Computed values

Calculations on a lanthanum-for-tungsten substitution (La_{W}) (site 2 of 2) in monoclinic WO3 in P21/c, no. 14 (site fraction 1/8) with DFT (PBEsol) yield a net spin moment of the cell of 1 μB and a largest spin moment on one atom of 0.740 μB.
Calculations on Bi substituting for Sn in antiperovskite Ca3SnO in Pm-3m (12.5% Bi) with hybrid DFT (HSE06) (remark: doubtful) yield a net spin moment of the cell of 0.262 μB and a largest spin moment on one atom of 0.006 μB.
With PBEsol+SOC, we obtain for a manganese-for-cadmium substitution (Mn_{Cd}) in wurtzite CdSe in P63mc, no. 186 (site fraction 1/18) a net spin moment of the cell of 5 μB, a largest spin moment on one atom of 4.243 μB and a largest orbital moment on one atom, in size of 0.013 μB.
Calculations on a calcium-for-tantalum substitution (Ca_{Ta}) in fergusonite LuTaO4 in C2/c, no. 15 (site fraction 1/4) with DFT (PBEsol) yield a net spin moment of the cell of 2.992 μB and a largest spin moment on one atom of 0.482 μB.